Pd3Zn (Pm-3m); HSE06; frequency of the lowest Γ-point optical mode (negative values denote imaginary frequencies): 132.1 1/cm
Zr3S2Se4 (P-3m1), +2% biaxial strain in the (0001) plane; r²SCAN+rVV10; calculated energy band gap: 0.83 eV
Ga4N2PAs (R3m, No. 160), on the lattice of Al4N2PAs; LDA; density of electronic states g(E) within roughly 0.2 eV on either side of the Fermi level: 0.087 states/eV per atom
SnPbCdS3 (Pmn21, No. 31); HSE06; hole effective mass mh* harmonically averaged over directions: 0.444 mₑ; mixing energy relative to Pb2SnS3 and Cd2SnS3 in the Pmmn structure: -8.640 meV per atom
FeGe2 (iron digermanide) (I4/mcm, No. 140), -0.8% uniaxial strain along [001]; PET-OMat-S (machine-learned potential) (remark: without LO-TO splitting); highest-frequency Γ mode without LO–TO splitting: 296 1/cm
Mo2W (Fmmm, No. 69); HSEsol+SOC; calculated energy band gap: 0.00 eV
Al5GaN5As (R3, No. 146); r2SCAN; polycrystalline transverse sound velocity: 4.953 km/s; Debye temperature from elastic constants: 712.2 K
Sn4Te3Se (C2, No. 5); LDA (remark: doubtful: it includes the strain energy of another functional's geometry); enthalpy of formation: -0.15 eV atom⁻¹
CaGeF6 (R-3, No. 148); HSEsol+SOC (remark: without LO-TO splitting); highest-frequency Γ mode without LO–TO splitting: 678 1/cm
Al2Te5 (Cmc21, No. 36), +1% biaxial strain in the (001) plane; PET-OMAD-S+D3(BJ) (machine-learned potential) (remark: without LO-TO splitting); highest-frequency Γ mode without LO–TO splitting: 372 1/cm
Sn2Cd2AsP2Sb (C2, No. 5); PBEsol; bulk modulus B: 55 GPa
InCu2Ba (R-3m, No. 166); optB88-vdW; V/N: 25.1 Å^3/atom